glassy Si4O5N2, one NO molecule, at rest in the deepest energy well of a single cell, centered 2.89 Å from the closest atom of the undisturbed matrix, with a closest contact of 2.88 Å between N and O
functional: r2SCAN+rVV10
remark: a learned potential made the glass; the search can miss sites where the gas takes an electron or reacts
total Bader charge of the molecule: -0.02 e
molecular spin population as a fraction of that of the isolated molecule: 0.97
length of the intramolecular bond (r_intra): 1.166 Å
maximum atomic displacement of the glass: 0.03 Å
distortion energy of the glass matrix: 0.00 eV

amorphous TiO2, one H2O molecule, at one cell's bottleneck, in a ring of 5 Ti and 5 O atoms, centred 1.4 Å from the nearest atom of the undisturbed glass, closest contact H to O 1.41 Å, at the transition state
functional: r2SCAN+rVV10
remark: a learned potential made the glass; bonds of the glass change; for the intact gas, which may also react with the glass
total Bader charge of the molecule: 0.03 e
longest intramolecular bond length: 1.040 Å
maximum atomic displacement of the glass: 1.03 Å
distortion energy of the glass matrix: 2.03 eV

borophosphosilicate glass with three B and two P to 14 Si (modelled as Si28B6P4O75), one NH3 molecule, at one cell's bottleneck, in a ring of 7 Si, 1 B, 1 P and 9 O atoms, centred 2.09 Å from the nearest atom of the undisturbed glass, closest contact H to O 2.24 Å, at the transition state
functional: r2SCAN+rVV10
remark: the glass is a bond-switching model; a lower path may be missing
total Bader charge of the molecule: 0.05 e
longest intramolecular bond length: 1.017 Å
maximum atomic displacement of the glass: 0.63 Å
distortion energy of the glass matrix: 0.57 eV

amorphous hydrogenated silicon nitride (SiN:H) with 20 atomic percent hydrogen (simulation cell Si44N62H26), one CO2 molecule, at rest in the deepest energy well of a single cell, centered 1.74 Å from the closest atom of the undisturbed matrix, with a closest contact of 1.97 Å between O and H
functional: r2SCAN+rVV10
remark: the glass is a bond-switching model; for the intact gas, which may also react with the glass
total Bader charge of the molecule: -0.08 e
longest intramolecular bond length: 1.168 Å
maximum atomic displacement of the glass: 0.64 Å
distortion energy of the glass matrix: 0.36 eV

a-SiOCN containing 11 at.% H (Si40O40N18C10H14 cell), one CO molecule, at one cell's bottleneck, in a ring of 8 Si, 1 C, 2 N and 5 O atoms, centred 2.18 Å from the nearest atom of the undisturbed glass, closest contact C to H 2.36 Å, at the transition state
functional: r2SCAN+rVV10
remark: the glass is a bond-switching model; for the intact gas, which may also react with the glass
total Bader charge of the molecule: -0.03 e
length of the intramolecular bond (r_intra): 1.139 Å
maximum atomic displacement of the glass: 0.24 Å
distortion energy of the glass matrix: 0.10 eV

hydrogenated amorphous carbon (a-C:H) with 36% H (modelled as C96H54), one CH4 molecule, at one cell's lowest site, centred 2.79 Å from the nearest atom of the undisturbed glass, closest contact H to H 2.20 Å, at rest
functional: r2SCAN+rVV10
remark: the glass is a bond-switching model
total Bader charge of the molecule: 0.00 e
longest intramolecular bond length: 1.094 Å
maximum atomic displacement of the glass: 0.08 Å
distortion energy of the glass matrix: 0.00 eV

organosilicate glass (SiCOH) with one methyl group to each Si (modelled as Si22C22O33H66), one H2 molecule, at one cell's bottleneck, centred 2.13 Å from the nearest atom of the undisturbed glass, closest contact H to H 2.26 Å, at the transition state
functional: r2SCAN+rVV10
remark: the glass is a bond-switching model
total Bader charge of the molecule: 0.00 e
length of the intramolecular bond (r_intra): 0.744 Å
maximum atomic displacement of the glass: 1.92 Å
distortion energy of the glass matrix: 0.16 eV

amorphous SiO2 (densified), one NO molecule, at one cell's bottleneck, in a ring of 8 Si and 8 O atoms, centred 2.05 Å from the nearest atom of the undisturbed glass, closest contact O to O 2.46 Å, at the transition state
functional: r2SCAN+rVV10
remark: the glass is a bond-switching model; the search can miss sites where the gas takes an electron or reacts
total Bader charge of the molecule: -0.06 e
molecular spin population as a fraction of that of the isolated molecule: 0.94
length of the intramolecular bond (r_intra): 1.163 Å
maximum atomic displacement of the glass: 0.52 Å
distortion energy of the glass matrix: 0.69 eV

methylated silica glass (SiCOH) with three Si atoms for every two methyl groups (simulation cell Si27C18O45H54), one H2 molecule, at rest in the deepest energy well of a single cell, centered 3.07 Å from the closest atom of the undisturbed matrix, with a closest contact of 2.88 Å between H and O
functional: r2SCAN+rVV10
remark: the glass is a bond-switching model
total Bader charge of the molecule: 0.00 e
length of the intramolecular bond (r_intra): 0.746 Å
maximum atomic displacement of the glass: 0.25 Å
distortion energy of the glass matrix: 0.01 eV

amorphous SiCN:H with a hydrogen content of 21 at.% (simulation cell Si46N32C26H28), one HF molecule, at rest in the deepest energy well of a single cell, centered 2.01 Å from the closest atom of the undisturbed matrix, with a closest contact of 1.62 Å between H and N
functional: r2SCAN+rVV10
remark: the glass is a bond-switching model; for the intact gas, which may also react with the glass
total Bader charge of the molecule: -0.10 e
length of the intramolecular bond (r_intra): 1.000 Å
maximum atomic displacement of the glass: 0.29 Å
distortion energy of the glass matrix: 0.13 eV

Si32P4O74 supercell representing PSG with Si/P = 8, one HF molecule, at rest in the deepest energy well of a single cell, centered 2.23 Å from the closest atom of the undisturbed matrix, with a closest contact of 1.48 Å between H and O
functional: r2SCAN+rVV10
remark: the glass is a bond-switching model
total Bader charge of the molecule: -0.06 e
length of the intramolecular bond (r_intra): 0.978 Å
maximum atomic displacement of the glass: 0.18 Å
distortion energy of the glass matrix: 0.12 eV

non-crystalline SiC hydrogenated to 42 at.% H (cell formula Si40C44H60), one H2O molecule, most favorable site in one cell, center to nearest glass atom 2.94 Å before insertion, shortest contact after insertion 2.05 Å for H–H, no thermal motion
functional: r2SCAN+rVV10
remark: the glass is a bond-switching model
total Bader charge of the molecule: -0.02 e
longest intramolecular bond length: 0.970 Å
maximum atomic displacement of the glass: 0.09 Å
distortion energy of the glass matrix: 0.01 eV

organosilicate glass (SiCOH) with CH2 as a quarter of its bridges (modelled as Si32C16O48H32), one Cl2 molecule, at one cell's lowest site, centred 2.44 Å from the nearest atom of the undisturbed glass, closest contact Cl to H 2.62 Å, at rest
functional: r2SCAN+rVV10
remark: the glass is a bond-switching model; for the intact gas, which may also react with the glass
total Bader charge of the molecule: -0.02 e
length of the intramolecular bond (r_intra): 1.995 Å
maximum atomic displacement of the glass: 0.17 Å
distortion energy of the glass matrix: 0.04 eV

hydrogenated amorphous silicon carbonitride (SiCN:H) with 39% H (modelled as Si36N22C28H54), one NH3 molecule, at one cell's lowest site, centred 2.51 Å from the nearest atom of the undisturbed glass, closest contact H to H 2.26 Å, at rest
functional: r2SCAN+rVV10
remark: the glass is a bond-switching model
total Bader charge of the molecule: 0.01 e
longest intramolecular bond length: 1.022 Å
maximum atomic displacement of the glass: 0.23 Å
distortion energy of the glass matrix: 0.03 eV

glassy Si2N2O, one triplet O2 molecule, most favorable site in one cell, center to nearest glass atom 2.62 Å before insertion, shortest contact after insertion 2.67 Å for O–O, no thermal motion
functional: r2SCAN+rVV10
remark: a learned potential made the glass; the search can miss sites where the gas takes an electron or reacts
total Bader charge of the molecule: -0.07 e
molecular spin population as a fraction of that of the isolated molecule: 0.97
length of the intramolecular bond (r_intra): 1.224 Å
maximum atomic displacement of the glass: 0.12 Å
distortion energy of the glass matrix: 0.04 eV

organosilicate glass (SiCOH) with CH3/Si = 1/3 (Si30C10O55H30 model), one NO molecule, at rest in the deepest energy well of a single cell, centered 2.2 Å from the closest atom of the undisturbed matrix, with a closest contact of 2.57 Å between O and H
functional: r2SCAN+rVV10
remark: the glass is a bond-switching model; the search can miss sites where the gas takes an electron or reacts; a lower site may be missing
total Bader charge of the molecule: -0.02 e
molecular spin population as a fraction of that of the isolated molecule: 0.97
length of the intramolecular bond (r_intra): 1.167 Å
maximum atomic displacement of the glass: 0.47 Å
distortion energy of the glass matrix: 0.03 eV

H-free amorphous silicon oxycarbide with 9 at.% C (Si42C10O64 model), one H2O molecule, at rest in the deepest energy well of a single cell, centered 2.11 Å from the closest atom of the undisturbed matrix, with a closest contact of 1.85 Å between O and Si
functional: r2SCAN+rVV10
remark: the glass is a bond-switching model; for the intact gas, which may also react with the glass
total Bader charge of the molecule: 0.01 e
longest intramolecular bond length: 0.978 Å
maximum atomic displacement of the glass: 0.30 Å
distortion energy of the glass matrix: 1.07 eV

glassy MgSiO3, one H2 molecule, transition state, bottleneck of one cell, ring atoms: 3 Mg, 3 Si and 6 O, center to nearest atom of unperturbed glass: 1.1 Å, shortest contact: 1.69 Å for H–O
functional: r2SCAN+rVV10
remark: a learned potential made the glass; bonds of the glass change
total Bader charge of the molecule: -0.04 e
length of the intramolecular bond (r_intra): 0.774 Å
maximum atomic displacement of the glass: 0.91 Å
distortion energy of the glass matrix: 1.21 eV

amorphous ZrO2, one H2 molecule, at one cell's bottleneck, in a ring of 4 Zr and 4 O atoms, centred 0.8 Å from the nearest atom of the undisturbed glass, closest contact H to O 1.92 Å, at the transition state
functional: r2SCAN+rVV10
remark: a learned potential made the glass; bonds of the glass change; for the intact gas, which may also react with the glass
total Bader charge of the molecule: -0.03 e
length of the intramolecular bond (r_intra): 0.767 Å
maximum atomic displacement of the glass: 2.02 Å
distortion energy of the glass matrix: 1.45 eV

glassy Ta2O5, one H2O molecule, at rest in the deepest energy well of a single cell, centered 2.08 Å from the closest atom of the undisturbed matrix, with a closest contact of 1.52 Å between H and O
functional: r2SCAN+rVV10
remark: a learned potential made the glass; for the intact gas, which may also react with the glass
total Bader charge of the molecule: 0.05 e
longest intramolecular bond length: 1.023 Å
maximum atomic displacement of the glass: 0.58 Å
distortion energy of the glass matrix: 0.89 eV

a-SiBCN containing 8 at.% H (Si28B24N54C8H10 cell), one CO molecule, transition-state geometry, one cell's bottleneck, ring composition 7 Si, 2 B, 9 N, center 1.65 Å from the nearest unperturbed host atom, shortest guest–host distance 1.93 Å (C–H)
functional: r2SCAN+rVV10
remark: the glass is a bond-switching model; for the intact gas, which may also react with the glass
total Bader charge of the molecule: -0.09 e
length of the intramolecular bond (r_intra): 1.144 Å
maximum atomic displacement of the glass: 0.38 Å
distortion energy of the glass matrix: 0.17 eV

glassy Ga2O3, one H2 molecule, saddle-point configuration at one amorphous cell's Ga5O5 ring bottleneck, nearest atom 1.68 Å from the center in the gas-free matrix, minimum penetrant–matrix distance H–O 1.93 Å
functional: r2SCAN+rVV10
remark: a learned potential made the glass; bonds of the glass change; for the intact gas, which may also react with the glass
total Bader charge of the molecule: -0.02 e
length of the intramolecular bond (r_intra): 0.739 Å
maximum atomic displacement of the glass: 1.25 Å
distortion energy of the glass matrix: 1.00 eV
host distortion energy retained after the gas is removed: 0.20 eV

glassy GeS2, one H2 molecule, transition state at a single cell's bottleneck: centre to nearest atom of the empty glass 2.27 Å, shortest guest–glass separation H···S 2.56 Å
functional: r2SCAN+rVV10
remark: a learned potential made the glass; the top is approximate, as no saddle converged
total Bader charge of the molecule: -0.02 e
length of the intramolecular bond (r_intra): 0.745 Å
maximum atomic displacement of the glass: 0.63 Å
distortion energy of the glass matrix: 0.18 eV

a-Si:H with 10 at.% H (H12Si108 model), one HCl molecule, most favorable site in one cell, center to nearest glass atom 2.2 Å before insertion, shortest contact after insertion 2.34 Å for H–H, no thermal motion
functional: r2SCAN+rVV10
remark: a learned potential made the glass; for the intact gas, which may also react with the glass
total Bader charge of the molecule: -0.09 e
length of the intramolecular bond (r_intra): 1.313 Å
maximum atomic displacement of the glass: 0.34 Å
distortion energy of the glass matrix: 0.13 eV